At the DFT (r2SCAN) level, Be1 La1 Si1 (space group P-6m2, No. 187) shows a maximum on-site magnetic moment of 0.20 μ_B, a spontaneous magnetization of 0.14 T, an abs((N_↑ − N_↓)/(N_↑ + N_↓)) at E<sub>F</sub> of 28 % and an energy by which FM order is favored over the best competing order of 66 meV per magnetic atom.

According to DFT (r2SCAN), BaB2O3F2 (space group C2) has a mean atomic volume of 11.1 Å^3/atom.